First-principles data

| formula | symmetry | method | result | observed |
|---|---|---|---|---|
| LaGaOSe2 | Pca21 | r²SCAN | density 5.76 g/cm³; energy above competing phases -12 meV/atom; cohesive energy 4.99 eV/atom | - |
| tetragonal ZnGa$_{2}$GeN$_{4}$ | I$\bar{4}$2m, No. 121 | r²SCAN+rVV10 | density 6.14 g/cm³; energy above competing phases 5 meV/atom; cohesive energy 4.42 eV/atom | - |
| BaHf(PO4)2 | C2/m | r²SCAN | density 4.70 g/cm³; energy above competing phases -16 meV/atom; cohesive energy 6.26 eV/atom | - |
| monoclinic Y$_{2}$MoO$_{6}$ | C2/c, No. 15 | r²SCAN | density 5.35 g/cm³; energy above competing phases -42 meV/atom; cohesive energy 6.64 eV/atom | - |
| tetragonal TiWAu | P4/nmm, No. 129 | r²SCAN | density 14.57 g/cm³; energy above competing phases 20 meV/atom; cohesive energy 5.66 eV/atom; states at Fermi level 0.45 per eV per atom | - |
| hexagonal Ti$_{2}$GeN | P6$_{3}$/mmc, No. 194 | GGA-PBEsol | density 6.07 g/cm³; energy above competing phases -10 meV/atom; states at Fermi level 0.50 per eV per atom | - |
| orthorhombic Zr$_{3}$S | Cmcm, No. 63 | GGA-PBEsol | density 6.74 g/cm³; energy above competing phases 25 meV/atom; states at Fermi level 0.54 per eV per atom | - |
| orthorhombic Fe$_{2}$GeO$_{5}$ | Pnnm, No. 58 | r²SCAN+U | density 4.28 g/cm³; energy above competing phases 22 meV/atom | - |
| monoclinic MgSbF$_{5}$ | C2/c, No. 15 | r²SCAN | density 4.02 g/cm³; energy above competing phases 70 meV/atom; cohesive energy 4.23 eV/atom | - |
| L12 ScGa3 | Pm-3m | r²SCAN | density 6.25 g/cm³; energy above competing phases -45 meV/atom; cohesive energy 3.65 eV/atom; states at Fermi level 0.43 per eV per atom | - |
| monoclinic Ag$_{2}$CdSiSeS$_{3}$ | Cm, No. 8 | r²SCAN | density 4.79 g/cm³; energy above competing phases 25 meV/atom; cohesive energy 3.39 eV/atom | - |
| triclinic Cu$_{2}$HgO$_{4}$ | P$\bar{1}$, No. 2 | r²SCAN | density 7.07 g/cm³; cohesive energy 3.29 eV/atom | - |
| orthorhombic Er$_{7}$Ni$_{2}$Te$_{2}$ | Imm2, No. 44 | r²SCAN+rVV10 | density 9.35 g/cm³; energy above competing phases -9 meV/atom; states at Fermi level 0.69 per eV per atom | - |
| Ruddlesden-Popper Ba$_{2}$ZrO$_{4}$ | - | r²SCAN | density 6.02 g/cm³; energy above competing phases -9 meV/atom; cohesive energy 6.40 eV/atom | - |
| orthorhombic CSe$_{2}$ | Cmce, No. 64 | optB86b-vdW | density 3.36 g/cm³; energy above competing phases 743 meV/atom | - |
| Ba2Ag2Se3 | C2/m | r²SCAN+rVV10 | density 6.21 g/cm³; energy above competing phases 52 meV/atom; cohesive energy 4.08 eV/atom | - |
| orthorhombic Ca$_{5}$Al | Pnma, No. 62 | r²SCAN | density 1.64 g/cm³; energy above competing phases 39 meV/atom; cohesive energy 2.41 eV/atom; states at Fermi level 0.66 per eV per atom | - |
| cubic Cu$_{2}$MnIn | Fm$\bar{3}$m, No. 225 | r²SCAN | density 8.39 g/cm³; energy above competing phases 25 meV/atom; cohesive energy 3.41 eV/atom; states at Fermi level 0.34 per eV per atom | density = 8.24 g/cm³ (Heusler) |
| tetragonal NbMn$_{3}$Ni$_{12}$ | P4/mmm, No. 123 | r²SCAN | density 8.74 g/cm³; energy above competing phases 12 meV/atom; cohesive energy 4.71 eV/atom; states at Fermi level 0.52 per eV per atom | - |
| LiPd2Ag3 | Cmmm | r²SCAN+rVV10 | density 9.71 g/cm³; energy above competing phases 22 meV/atom; cohesive energy 3.49 eV/atom; states at Fermi level 0.27 per eV per atom | - |
| orthorhombic UCoNi | Imma, No. 74 | r²SCAN | density 13.99 g/cm³; energy above competing phases 55 meV/atom; states at Fermi level 0.88 per eV per atom | - |
| orthorhombic MgAu$_{2}$Ga$_{2}$ | Pmmn, No. 59 | r²SCAN+rVV10 | density 10.22 g/cm³; cohesive energy 3.44 eV/atom; states at Fermi level 0.259 per eV per atom | - |
| Ba3(AsO4)2 | R-3m | r²SCAN | density 5.57 g/cm³; energy above competing phases -171 meV/atom; cohesive energy 5.18 eV/atom | density = 5.6 g/cm³ (trigonal) |
| tetragonal LaCd$_{9}$Al$_{2}$ | I4$_{1}$/amd, No. 141 | r²SCAN | density 7.62 g/cm³; energy above competing phases 89 meV/atom; cohesive energy 1.85 eV/atom; states at Fermi level 0.27 per eV per atom | - |